DFT results

According to r²SCAN, AuNa5O2Se (P4/mmm) has a C11 of 72.6 GPa, a C12 of 10.4 GPa, a C13 of 23.7 GPa, a C33 of 102 GPa, a C44 of 9.1 GPa and a C66 of 17.9 GPa.
According to r²SCAN, AgO5PSn (C2/c) has a C46 of 11.0 GPa.
According to r²SCAN, iron thiogallate (I-4) has a C11 of 59.8 GPa, a C12 of 43.0 GPa, a C13 of 38.6 GPa, a C33 of 70.0 GPa, a C44 of 40.1 GPa and a C66 of 33.3 GPa.
At the r²SCAN level, Sr2MgSn2 (C2/m) shows a C11 of 54.7 GPa, a C12 of 26.3 GPa, a C13 of 20.5 GPa, a C22 of 78.9 GPa, a C23 of 14.4 GPa and a C33 of 81.6 GPa.
At the r2SCAN+rVV10 level, difluorobenzene (P21/c) shows a C46 of -1.1 GPa.
At the r2SCAN+rVV10 level, Cl6Cs3Rb2Tl (C2/m) shows a C44 of 18.7 GPa, a C55 of 5.6 GPa, a C66 of 4.0 GPa, a C15 of 6.7 GPa, a C25 of -3.8 GPa and a C35 of -3.4 GPa.
At the r2SCAN+rVV10 level, C10H24N2O2 (P21) shows a C46 of -0.3 GPa.
At the r2SCAN+rVV10 level, ordered GeSe0.875S0.125 (P-1) shows a C45 of 0.2 GPa, a C46 of 0.1 GPa and a C56 of 0.1 GPa.